Simulation summary

Calculations on the (100) surface of BaCoNiAs2 [I-4m2] (6.1 Å film) with GGA-PBE yield a net moment of 0.00 μB per atom. Calculations on VTiO₄ [I4̄m2] with rSCAN yield a net moment of 0.17 μB per atom. With r²SCAN, we obtain for the (1 1 0) surface plane of CuNiCo [I4mm] (8.8 Å slab) a net moment of 0.86 μB per atom. Calculations on the (0 1 0) surface plane of modderite (cobalt arsenide) (3.5 Å slab) with GGA-PBE yield a net moment of 0.01 μB per atom. With r²SCAN+rVV10, we obtain for the (101̄0) surface plane of PdCo [R3̄m] (3.9 Å slab) a net moment of 1.22 μB per atom. With r²SCAN, we obtain for the (0 1 0) surface plane of chromium arsenide [Pnma] (3.6 Å slab) a net moment of 1.50 μB per atom. With GGA-PBE, we obtain for the (112̄0) surface plane of AgCo [P6̄m2] (5.4 Å slab) a net moment of 0.87 μB per atom. Calculations on Ni₄CoY [Cmmm] with GGA-PBEsol yield a net moment of 0.46 μB per atom.